UGe2 (Cmmm), +3% biaxial strain in the (100) plane by PET-OMat-S (machine-learned potential) -> strain-induced change in total energy 14.56 meV per atom, average in-plane normal stress (+ tensile, − compressive) 3.747 GPa
monoclinic Cu4BeZnGe2Se6Te2 (Pm, no. 6), +1.6% biaxial strain parallel to (001) by r²SCAN -> strain-induced change in total energy 4.338 meV per atom, average in-plane normal stress (+ tensile, − compressive) 1.985 GPa
orthorhombic Mn3AlB4 (Pmmm, no. 47), +1% biaxial strain parallel to (001) by SevenNet-l3i5 (machine-learned potential) (remark: doubtful: it relaxed to a cell whose proportions differ from the given one's by over 8%) -> strain-induced change in total energy 2.008 meV per atom, average in-plane normal stress (+ tensile, − compressive) 3.706 GPa
tetragonal MgZr2Pt9 (P4/mmm, no. 123), under biaxial strain of +2% in the (110) plane, other dimensions fixed by PET-MAD-S 1.6 (machine-learned potential) -> strain-induced change in total energy 14.12 meV per atom, average in-plane normal stress (+ tensile, − compressive) 6.758 GPa
rhombohedral SnSi7C8 (R3m, no. 160), +1% biaxial strain parallel to (0001) by PET-MAD-S 1.6 (machine-learned potential) -> strain-induced change in total energy 3.489 meV per atom, average in-plane normal stress (+ tensile, − compressive) 4.989 GPa
trigonal SrCd2As2 (P-3m1, no. 164), +1.6% strain along [0001], no Poisson relaxation by SevenNet-0 (machine-learned potential) -> strain-induced change in total energy 1.337 meV per atom, uniaxial tensile stress (negative in compression) 0.993 GPa
rhombohedral Ni3ZnO7 (R-3, no. 148), under biaxial strain of +2% in the (0001) plane, other dimensions fixed by r²SCAN -> strain-induced change in total energy 10.23 meV per atom, average in-plane normal stress (+ tensile, − compressive) 8.169 GPa
tetragonal Tl2MnSnTe4 (I-42m, no. 121), under biaxial strain of +2% in the (001) plane, other dimensions fixed by MACE-MPA-0 (machine-learned potential) -> strain-induced change in total energy 3.439 meV per atom, average in-plane normal stress (+ tensile, − compressive) 0.768 GPa
rhombohedral Sn6GeSi3 (R3m, no. 160), under biaxial strain of +3% in the (0001) plane, other dimensions fixed by PBEsol -> strain-induced change in total energy 17.22 meV per atom, average in-plane normal stress (+ tensile, − compressive) 3.160 GPa
rhombohedral HgGa4As4Se (R3m, no. 160), +1.2% axial strain in the [1-100] direction by PET-MAD-S 1.6+D3(BJ) (machine-learned potential) -> strain-induced change in total energy 0.903 meV per atom, uniaxial tensile stress (negative in compression) 1.045 GPa
tetragonal Ti6Fe2Co3Ir (I4mm, no. 107), -3% biaxial strain parallel to (110) by MACE-MPA-0 (machine-learned potential) -> strain-induced change in total energy 14.49 meV per atom, average in-plane normal stress (+ tensile, − compressive) -5.536 GPa
SiGe3 (P3m1), +3% biaxial strain in the (0001) plane, other dimensions held by r²SCAN -> strain-induced change in total energy 22.50 meV per atom, average in-plane normal stress (+ tensile, − compressive) 5.282 GPa
Sr2TaNO3 (Immm), -1.5% biaxial strain in the (001) plane by PET-OMat-S (machine-learned potential) -> strain-induced change in total energy 6.590 meV per atom, average in-plane normal stress (+ tensile, − compressive) -4.862 GPa
Sr2W3O8 (C2/m), -3.6% biaxial strain in the (010) plane, other dimensions held by r²SCAN (remark: doubtful) -> strain-induced change in total energy 45.26 meV per atom
rhombohedral SnPbSi4CGe5 (R3, no. 146), +0.8% biaxial strain parallel to (0001) by PET-MAD-S 1.6 (machine-learned potential) -> strain-induced change in total energy 1.292 meV per atom, average in-plane normal stress (+ tensile, − compressive) 1.188 GPa
orthorhombic InB6N4As3 (Imm2, no. 44), -0.8% biaxial strain parallel to (010) by PET-OMAD-S (machine-learned potential) -> strain-induced change in total energy 1.704 meV per atom, average in-plane normal stress (+ tensile, − compressive) -3.304 GPa
tetragonal Mo8Cr (I4/mmm, no. 139), -2% biaxial strain parallel to (001) by PET-OMAD-S (machine-learned potential) -> strain-induced change in total energy 17.41 meV per atom, average in-plane normal stress (+ tensile, − compressive) -9.596 GPa
Rb2LiAsF6 (Fm-3m), -3.6% uniaxial strain along [001], other dimensions held by PBEsol -> strain-induced change in total energy 4.127 meV per atom, uniaxial tensile stress (negative in compression) -2.746 GPa
orthorhombic ZrAu3 (Pmmn, no. 59), -3% biaxial strain parallel to (010) by EAM (force field) (remark: doubtful: it relaxed to a cell whose proportions differ from the given one's by over 8%) -> strain-induced change in total energy 11.60 meV per atom, average in-plane normal stress (+ tensile, − compressive) -2.721 GPa
Cu4HfZrSe6 (Pm), +1.6% uniaxial strain along [010] by r2SCAN+D3(BJ) -> strain-induced change in total energy 1.849 meV per atom, uniaxial tensile stress (negative in compression) 1.784 GPa
Sn5STe4 (R-3m), +2% biaxial strain in the (10-10) plane, other dimensions held by PBEsol -> strain-induced change in total energy 7.972 meV per atom, average in-plane normal stress (+ tensile, − compressive) 2.094 GPa
tetragonal Al3N2As (I-4m2, no. 119), -0.75% biaxial strain parallel to (001) by PET-OMAD-S (machine-learned potential) -> strain-induced change in total energy 0.687 meV per atom, average in-plane normal stress (+ tensile, − compressive) -1.085 GPa
cubic disodium oxide (Fd-3m, no. 227), +2% biaxial strain parallel to (111) by PET-OMAD-S+D3(BJ) (machine-learned potential) -> strain-induced change in total energy 2.699 meV per atom, average in-plane normal stress (+ tensile, − compressive) 0.494 GPa
monoclinic ZrPt2S6 (C2/m, no. 12), -1.5% strain along [010], no Poisson relaxation by PET-OMAD-S+D3(BJ) (machine-learned potential) (remark: doubtful: it relaxed to a cell whose proportions differ from the given one's by over 8%) -> strain-induced change in total energy 2.316 meV per atom, uniaxial tensile stress (negative in compression) -2.753 GPa